DFT results

[LDA] polar orthorhombic HfO₂ (space group Pca2_1) with 12.5% of the cations replaced by La and 6.25% by Mo, zero external stress, one Hf₂₆La₄Mo₂O₆₄ SQS supercell, one domain, index 1 for the long axis and 3 for the polar axis, pointing along P relative to fluorite (remark: not checked against measurements): stiffness tensor element c44 = 77 GPa, stiffness tensor element c55 = 68 GPa, stiffness tensor element c66 = 102 GPa
[LDA] polar orthorhombic (Pca21) ZrO₂ with S on 1.56% of the anion sites, zero external stress, Zr₃₂O₆₃S periodic cell, one domain, index 1 for the long axis and 3 for the polar axis, pointing along P relative to fluorite (remark: not checked against measurements): stiffness tensor element c44 = 84 GPa, stiffness tensor element c55 = 94 GPa, stiffness tensor element c66 = 127 GPa
[r2SCAN] vacancy-compensated Tb-doped Pca2₁ ZrO₂, Tb on 18.8% of cation sites and vacancies on 4.69% of O sites, zero external stress, one Zr₂₆Tb₆O₆₁ SQS supercell, one domain, index 1 for the long axis and 3 for the polar axis, pointing along P relative to fluorite (remark: not checked against measurements; the polar phase is strongly distorted; a more distorted form of the stress-free polar phase is lower): stiffness tensor element c44 = 64 GPa, stiffness tensor element c55 = 53 GPa, stiffness tensor element c66 = 72 GPa
[r2SCAN+rVV10] vacancy-compensated Nd-doped Pca2₁ HfO₂, Nd on 6.25% of cation sites and vacancies on 1.56% of O sites, biaxially strained (0%) (001) film, one Hf₃₀Nd₂O₆₃ special quasi-random supercell, monodomain state, direction 1 the long axis and direction 3 the polar axis, with P measured from fluorite (remark: not checked against measurements): stiffness tensor element c44 = 92 GPa, stiffness tensor element c55 = 85 GPa, stiffness tensor element c66 = 122 GPa
[r2SCAN+rVV10] cation–anion codoped Pca2₁ Hf₀.₅Zr₀.₅O₂ (Ta on 12.5% of cation sites, N on 6.25% of anion sites), zero external stress, one Hf₁₄Zr₁₄Ta₄O₆₀N₄ SQS supercell, one domain, index 1 for the long axis and 3 for the polar axis, pointing along P relative to fluorite (remark: not checked against measurements): stiffness tensor element c44 = 93 GPa, stiffness tensor element c55 = 94 GPa, stiffness tensor element c66 = 134 GPa
[PBEsol] vacancy-compensated Sr-doped Pca2₁ Hf₀.₅Zr₀.₅O₂, Sr on 6.25% of cation sites and vacancies on 3.12% of O sites, biaxially strained (+2%) (001) film, one Hf₁₅Zr₁₅Sr₂O₆₂ special quasi-random supercell, monodomain state, direction 1 the long axis and direction 3 the polar axis, with P measured from fluorite (remark: not checked against measurements): stiffness tensor element c44 = 75 GPa, stiffness tensor element c55 = 55 GPa, stiffness tensor element c66 = 80 GPa
[LDA] polar orthorhombic HfO₂ (space group Pca2_1) with 6.25% of the cations replaced by La and 6.25% by V, zero external stress, one Hf₂₈La₂V₂O₆₄ SQS supercell, one domain, index 1 for the long axis and 3 for the polar axis, pointing along P relative to fluorite (remark: not checked against measurements): stiffness tensor element c44 = 74 GPa, stiffness tensor element c55 = 67 GPa, stiffness tensor element c66 = 96 GPa